transition-state theory on rev-vdW-DF2//r²SCAN+rVV10 predicts that the reaction butanal → C4H7O* + H* (by C-H scission, with the H going to the surface's N) on clean TiN (100) facet (in-plane cell area 1.16 nm², pressure of the gas 10 Pa) (remark: this method missed its lab check on sticking probabilities; the path was followed in a higher electronic state; with estimated vibrations) has a log10 of the rate constant from the adsorbed state in s⁻¹ at 250 °C of 4.4.
transition-state theory on optB88-vdW//r²SCAN+rVV10 gives the reaction RuCp2 → Ru(C5H5)* + C5H5* (RuCp2 = bis(cyclopentadienyl)ruthenium) on bare NiAl(110) (0.92 nm² cell, gas at 10 Pa) (remark: r2SCAN+rVV10 missed its lab check on sticking probabilities; a higher saddle may lie on the way; a lower path may exist; other bonds change too; the saddle covers only part of the step; with estimated vibrations) a log10 of the rate constant from the adsorbed state in s⁻¹ at 250 °C of -3.0.
transition-state theory on HSE06-D3(BJ)//r²SCAN+rVV10 gives the reaction Mo(CO)6 → Mo(CO)5* + CO at a full inhibitor layer of hexafluoroacetylacetone (enol) (bound by Hhfac + NH2* → C5HO2F6* + NH3; 1.7 per nm²) on amorphous Si3N4 with 4.3×10¹⁴ cm⁻² NH2 and 4.3×10¹⁴ cm⁻² NH (in-plane cell area 1.16 nm², pressure of the gas 10 Pa) (remark: not checked against measurements; its edge-sharing tetrahedra may be unusually reactive; one patch of a glass that a learned potential made; the slab has a lower form; with estimated vibrations) a log10 of the rate constant from the adsorbed state in s⁻¹ at 250 °C of -7.5.
transition-state theory on rev-vdW-DF2//r²SCAN+rVV10 gives the reaction Ru(tmm)(CO)3 → Ru(tmm)(CO)3* (between the inhibitors; Ru(tmm)(CO)3 = tricarbonyl(trimethylenemethane)ruthenium) at a full inhibitor layer of pivalic acid (bound by tBuCOOH → C5H9O2* + ½ H2; 3.8 per nm²), less one molecule per cell, on bare Ru(0001) (1.57 nm² cell, gas at 10 Pa) (remark: not checked against measurements; from a constrained structure, not a true saddle; the inhibitors move aside, over an unknown barrier; the top may be a constrained point on the way into the layer; with estimated vibrations) a log10 of the rate constant from the adsorbed state in s⁻¹ at 250 °C of 4.7.
transition-state theory on optB88-vdW//r²SCAN+rVV10 predicts that the reaction aniline → C6H6N* + H* (by C-H scission, with the H going to the surface's O) on (110)-oriented W with a (2×1) superstructure of O in threefold hollows (one O per two surface W atoms) (in-plane cell area 1.13 nm², pressure of the gas 10 Pa) (remark: r2SCAN+rVV10 missed its lab check on sticking probabilities; with estimated vibrations) has a log10 of the rate constant from the adsorbed state in s⁻¹ at 250 °C of 1.4.
transition-state theory on optB88-vdW//r²SCAN+rVV10 gives the reaction N-H* + Mo(cht)(CO)3 → N-Mo(CO)3(cht·H)* (Mo(cht)(CO)3 = tricarbonyl(cycloheptatriene)molybdenum) on AlN(0001) slab in which three of every four top aluminum atoms carry NH2 and the fourth carries NH3 (in-plane cell area 1.00 nm², pressure of the gas 10 Pa) (remark: r2SCAN+rVV10 missed its lab check on sticking probabilities; the polar slab has an unscreened field; with estimated vibrations) a log10 of the rate constant from the adsorbed state in s⁻¹ at 250 °C of -11.4.
transition-state theory on rev-vdW-DF2//r²SCAN+rVV10 predicts that the reaction [C5H13O2Si]* + Ru(tmm)(CO)3 → [C5H13O2Si]Ru(tmm)(CO)2* + CO (Ru(tmm)(CO)3 = tricarbonyl(trimethylenemethane)ruthenium) at a full inhibitor layer of trimethoxy(propyl)silane (bound by Si(nPr)(OMe)3 + H* → SiC5H13O2* + CH4O; 2.8 per nm²), less one molecule per cell, on amorphous SiO2 with 4.1 OH per nm² (1.45 nm² cell, gas at 10 Pa) (remark: not checked against measurements; an unconfirmed saddle; one patch of a glass that a learned potential made; the slab has a lower form; with estimated vibrations) has a log10 of the rate constant from the adsorbed state in s⁻¹ at 250 °C of -7.8.
transition-state theory on HSE06-D3(BJ)//r²SCAN+rVV10 predicts that the reaction Ru(tmm)(CO)3 → Ru(tmm)(CO)2* + CO (Ru(tmm)(CO)3 = tricarbonyl(trimethylenemethane)ruthenium) at a full inhibitor layer of butanethiol (bound by BuSH + OH* → C4H9S* + H2O; 2.7 per nm²) on amorphous TiO2 surface with an OH density of 4.1 nm⁻² (in-plane cell area 1.46 nm², pressure of the gas 10 Pa) (remark: not checked against measurements; one patch of a glass that a learned potential made; with estimated vibrations) has a log10 of the rate constant from the adsorbed state in s⁻¹ at 250 °C of -6.8.
transition-state theory on rev-vdW-DF2//r²SCAN+rVV10 gives the reaction Mo(CO)6 → Mo(CO)5* + CO at a full inhibitor layer of hexanethiol (bound by HexSH + OH* → C6H13S* + H2O; 4.5 per nm²) on amorphous Al2O3 surface with an OH density of 7.2 nm⁻² (in-plane cell area 1.11 nm², pressure of the gas 10 Pa) (remark: not checked against measurements; from a constrained structure, not a true saddle; one patch of a glass that a learned potential made; the slab has a lower form; with estimated vibrations) a log10 of the rate constant from the adsorbed state in s⁻¹ at 250 °C of -38.2.
transition-state theory on optB88-vdW//r²SCAN+rVV10 gives the reaction Hf(NMe2)4 → Hf(NMe2)3* + NMe2* (Hf(NMe2)4 = tetrakis(dimethylamido)hafnium) at a full inhibitor layer of pyrrole (bound by pyrrole → C4H4N* + ½ H2; 4.0 per nm²), less one molecule per cell, on bare Cu(111) (1.48 nm² cell, gas at 10 Pa) (remark: not checked against measurements; from a constrained structure, not a true saddle; the inhibitors move aside, over an unknown barrier; with estimated vibrations) a log10 of the rate constant from the adsorbed state in s⁻¹ at 250 °C of 9.3.
transition-state theory on optB88-vdW//r²SCAN+rVV10 predicts that the reaction [C5H4N]* + Ru(EtCp)2 → EtCp* + [C5H4N]Ru(EtCp)* (Ru(EtCp)2 = bis(ethylcyclopentadienyl)ruthenium) at a full inhibitor layer of pyridine (bound by pyridine → C5H4N* + ½ H2; 4.6 per nm²), less one molecule per cell, on bare (110) face of molybdenum (in-plane cell area 1.54 nm², pressure of the gas 10 Pa) (remark: not checked against measurements; from a constrained structure, not a true saddle; with estimated vibrations) has a log10 of the rate constant from the adsorbed state in s⁻¹ at 250 °C of -22.8.
transition-state theory on HSE06-D3(BJ)//r²SCAN+rVV10 gives the reaction O-H* + HfCl4 → O-HfCl3* + HCl at a full inhibitor layer of hexanethiol (bound by HexSH + OH* → C6H13S* + H2O; 4.2 per nm²) on amorphous HfO2 surface with an OH density of 6.7 nm⁻² (in-plane cell area 1.19 nm², pressure of the gas 10 Pa) (remark: not checked against measurements; from a constrained structure, not a true saddle; one patch of a glass that a learned potential made; the true top may be higher; with estimated vibrations) a log10 of the rate constant from the adsorbed state in s⁻¹ at 250 °C of 1.6.